First-principles data

Ta2WCo9 (space group R3m), -0.75% uniaxial strain along [11-20] | PET-OMat-S (machine-learned potential) | energy relative to the unstrained cell 0.739 meV/atom | uniaxial stress, positive in tension -2.632 GPa
Sr<sub>2</sub>HfTiO<sub>6</sub> (space group P4/mmm), -1% (001) biaxial strain | DFT (PBEsol) | energy relative to the unstrained cell 3.588 meV/atom | mean in-plane stress, positive in tension -4.323 GPa
tetra-auricupride (AuCu), -2% (001) biaxial strain | EAM (force field) (remark: doubtful: it relaxed to a cell whose proportions differ from the given one's by over 8%) | energy relative to the unstrained cell 2.813 meV/atom | mean in-plane stress, positive in tension -1.741 GPa
ordered Cd<sub>0.5</sub>Zn<sub>0.5</sub>Cl<sub>2</sub> (space group C2/m), +1.2% (100) biaxial strain | PBE+D3(BJ) | energy relative to the unstrained cell 1.355 meV/atom | mean in-plane stress, positive in tension 0.954 GPa